DFT results

Q: What does RPBE give for WMo2 [C2/m] (+2% biaxial strain in the (001) plane, other dimensions held)?
A: The N(E) within ~0.2 eV of E$_F$ is 0.549 states/eV per atom.

Q: What does PBE give for monoclinic TiTaSiGe [Cm] (under +3.6% shear between [001] and [010])?
A: The N(E) within ~0.2 eV of E$_F$ is 0.499 states/eV per atom, the mean Fermi velocity ⟨v$_F$⟩ is 4.352 10⁵ m/s, the strain energy is 3.623 meV per atom and the shear stress σ$_s$ is 1.942 GPa.

Task: estimate the MS2 result for RhAl2 [Fm-3m] (on the lattice of PtAl2).
Answer: N(E) within ~0.2 eV of E$_F$ 0.489 states/eV per atom and mean Fermi velocity ⟨v$_F$⟩ 7.997 10⁵ m/s

Q: What does r2SCAN+rVV10 give for orthorhombic ordered CdS$_{0.25}$Se$_{0.5}$Te$_{0.25}$ [Pmm2]?
A: The N(E) within ~0.2 eV of E$_F$ is 0.096 states/eV per atom.

Q: What does LDA (VWN) give for monoclinic Fe$_2$CoNi [P2/m]?
A: The N(E) within ~0.2 eV of E$_F$ is 1.091 states/eV per atom, the mean Fermi velocity ⟨v$_F$⟩ is 2.501 10⁵ m/s, the spin polarisation of the electronic states near the Fermi level is -55.54 % and the maximum site-projected spin moment is 2.469 μ_B.

Q: What does PBE give for CuCo2AlO4 [C2/m] (+1% biaxial strain in the (001) plane)?
A: The N(E) within ~0.2 eV of E$_F$ is 0.349 states/eV per atom, the strain energy is 2.014 meV per atom and the avg. in-plane stress (+ = tension) is 3.319 GPa.

Q: What does SCAN give for SnRuSr2O6 [P4/mmm, no. 123] (remark: not the ground state; doubtful: a missing or small moment may come from starting with too little spin, or none)?
A: The N(E) within ~0.2 eV of E$_F$ is 0.463 states/eV per atom and the maximum site-projected spin moment is 0.000 μ_B.

Q: What does PBE give for tetragonal Pt$_4$AgAuIn$_2$ [P4/mmm]?
A: The N(E) within ~0.2 eV of E$_F$ is 0.214 states/eV per atom.

Task: estimate the r2SCAN result for tetragonal Y$_2$AgO$_4$ [I4/mmm] (remark: doubtful).
Answer: N(E) within ~0.2 eV of E$_F$ 0.072 states/eV per atom

Q: What does r2SCAN give for trigonal Mo$_4$GaCP$_2$ [P$\bar{3}$m1]?
A: The N(E) within ~0.2 eV of E$_F$ is 0.577 states/eV per atom.

Task: estimate the PBEsol result for cubic Ti$_3$Hg [Pm$\bar{3}$m].
Answer: N(E) within ~0.2 eV of E$_F$ 1.230 states/eV per atom, mean Fermi velocity ⟨v$_F$⟩ 2.223 10⁵ m/s, arithmetic mean of the Voigt and Reuss shear moduli 54.37 GPa, E$_{Hill}$ 143.0 GPa, C11 180.7 GPa and C12 102.9 GPa

Q: What does PBE give for γ′-NbCo$_3$?
A: The N(E) within ~0.2 eV of E$_F$ is 1.010 states/eV per atom and the mean Fermi velocity ⟨v$_F$⟩ is 2.521 10⁵ m/s.

Q: What does BLYP give for orthorhombic CrGeTe$_2$ [Pnnm] (+1.6% (001) biaxial strain)?
A: The N(E) within ~0.2 eV of E$_F$ is 0.243 states/eV per atom, the spin polarisation of the electronic states near the Fermi level is 98.89 % and the maximum site-projected spin moment is 3.825 μ_B.

Q: What does vdW-DF-cx give for Se [Pm-3m]?
A: The N(E) within ~0.2 eV of E$_F$ is 0.512 states/eV per atom and the mean Fermi velocity ⟨v$_F$⟩ is 15.64 10⁵ m/s.

Task: estimate the optB88-vdW result for orthorhombic LiYAgP$_2$ [Pmmm] (-2% uniaxial deformation along [010]).
Answer: N(E) within ~0.2 eV of E$_F$ 0.424 states/eV per atom

Task: estimate the PBEsol result for cubic LuNbMo$_4$ [F$\bar{4}$3m].
Answer: N(E) within ~0.2 eV of E$_F$ 0.516 states/eV per atom

Q: What does r2SCAN give for cubic TiRu [Pm$\bar{3}$m] (at the lattice parameters of ZrRu)?
A: The N(E) within ~0.2 eV of E$_F$ is 0.227 states/eV per atom, the mean Fermi velocity ⟨v$_F$⟩ is 5.994 10⁵ m/s, the arithmetic mean of the Voigt and Reuss shear moduli is 69.24 GPa, the E$_{Hill}$ is 166.7 GPa, the C11 is 245.2 GPa and the C12 is 18.08 GPa.

Q: What does PW91 give for L12 AgPt$_3$?
A: The N(E) within ~0.2 eV of E$_F$ is 0.936 states/eV per atom and the mean Fermi velocity ⟨v$_F$⟩ is 4.202 10⁵ m/s.

Task: estimate the vdW-DF-cx result for hexagonal WN [P6$_3$/mmc].
Answer: N(E) within ~0.2 eV of E$_F$ 0.404 states/eV per atom and mean Fermi velocity ⟨v$_F$⟩ 7.999 10⁵ m/s

Q: What does PBE give for cubic Co$_3$AlC [Pm$\bar{3}$m] (at the lattice parameters of Co$_3$SnC)?
A: The N(E) within ~0.2 eV of E$_F$ is 0.842 states/eV per atom, the spin polarisation of the electronic states near the Fermi level is 3.79 % and the maximum site-projected spin moment is 0.739 μ_B.

Task: estimate the PBE result for cubic TaW$_3$ [Fm$\bar{3}$m].
Answer: N(E) within ~0.2 eV of E$_F$ 0.380 states/eV per atom and mean Fermi velocity ⟨v$_F$⟩ 7.940 10⁵ m/s

Task: estimate the LDA result for 1T-TaSe$_2$ (+2% (0001) biaxial strain).
Answer: N(E) within ~0.2 eV of E$_F$ 0.529 states/eV per atom, mean Fermi velocity ⟨v$_F$⟩ 5.215 10⁵ m/s, strain energy 8.361 meV per atom and avg. in-plane stress (+ = tension) 3.263 GPa

Task: estimate the r2SCAN result for rhombohedral ordered InAs$_{0.5}$Sb$_{0.5}$ [R$\bar{3}$m] (+2% (10$\bar{1}$0) biaxial strain).
Answer: N(E) within ~0.2 eV of E$_F$ 0.504 states/eV per atom

Task: estimate the LDA result for PbSnAsF [Amm2].
Answer: N(E) within ~0.2 eV of E$_F$ 0.346 states/eV per atom and mean Fermi velocity ⟨v$_F$⟩ 6.218 10⁵ m/s

Q: What does PBEsol give for tetragonal Ag$_4$VO$_4$ [I$\bar{4}$] (remark: doubtful)?
A: The N(E) within ~0.2 eV of E$_F$ is 0.227 states/eV per atom.

Task: estimate the PBE result for orthorhombic Zr$_2$VW$_3$ [Cmmm] (at the lattice parameters of Ta$_2$VW$_3$).
Answer: N(E) within ~0.2 eV of E$_F$ 1.010 states/eV per atom

Q: What does PBE give for cubic ZrN?
A: The N(E) within ~0.2 eV of E$_F$ is 0.334 states/eV per atom and the mean Fermi velocity ⟨v$_F$⟩ is 10.22 10⁵ m/s.

Task: estimate the LDA result for trigonal AuNiPdSn [P3m1] (remark: doubtful).
Answer: N(E) within ~0.2 eV of E$_F$ 0.576 states/eV per atom

Task: estimate the LDA result for sc As (remark: doubtful).
Answer: N(E) within ~0.2 eV of E$_F$ 0.433 states/eV per atom

Q: What does r2SCAN give for antiperovskite La3InN [Pm-3m]?
A: The N(E) within ~0.2 eV of E$_F$ is 0.426 states/eV per atom.

Task: estimate the LDA result for TiN (-0.8% uniaxial deformation along [111]).
Answer: N(E) within ~0.2 eV of E$_F$ 0.392 states/eV per atom, mean Fermi velocity ⟨v$_F$⟩ 7.453 10⁵ m/s, strain energy 0.828 meV per atom and longitudinal stress in uniaxial tension (+) or compression (−) -3.672 GPa

Task: estimate the PBE result for cubic MgCAg$_3$ [Pm$\bar{3}$m].
Answer: N(E) within ~0.2 eV of E$_F$ 0.187 states/eV per atom